{"compound": "rhombohedral NaCl (table salt)", "space_group": "R3m", "method": "PBEsol+D3", "electron band mass [m_e]": 0.48}
{"compound": "triclinic C₈H₁₂O₄", "space_group": "P-1", "system": "under 6 GPa pressure", "method": "DFT-LDA", "electron band mass [m_e]": 2.88}
{"compound": "triclinic C₁₀H₁₄N₄O₃", "space_group": "P-1", "method": "PBEsol+D3(BJ)", "electron band mass [m_e]": 1.68}
{"compound": "orthorhombic PbCdAu₂S₄", "space_group": "Pmn2₁", "method": "GGA-PBEsol", "remark": "doubtful: the gap is so narrow that the bands may be inverted", "electron band mass [m_e]": 0.63}
{"compound": "monoclinic C₃H₆O", "space_group": "P2₁/c", "method": "HSE06+D3(BJ)", "remark": "doubtful: the k-points may have missed a band edge, or a crossing of bands", "electron band mass [m_e]": 3.08}
{"compound": "trigonal Ga₂In₄P₃As₃", "space_group": "P3m1", "method": "HSE", "electron band mass [m_e]": 0.07}
{"compound": "cubic NbHfBaNaO₆", "space_group": "F-43m", "method": "mBJ", "remark": "doubtful", "electron band mass [m_e]": 0.69}
{"compound": "hexagonal strontium nickelate", "system": "under 9 GPa pressure", "method": "GGA-PBEsol", "electron band mass [m_e]": 1.08}
{"compound": "Mg2Zn2S3Se", "space_group": "R3m", "method": "SCAN+rVV10", "electron band mass [m_e]": 0.21}
{"compound": "Na2SiSe3", "space_group": "Cmc21", "method": "r²SCAN", "remark": "doubtful", "electron band mass [m_e]": 0.76}
{"compound": "trigonal HfLaSbO₆", "space_group": "P312", "method": "SCAN", "electron band mass [m_e]": 0.54}
{"compound": "rhombohedral BiSc₂LiO₆", "space_group": "R3", "system": "under biaxial strain of -2.25% in the (0001) plane", "method": "AM05", "remark": "doubtful", "electron band mass [m_e]": 1.33}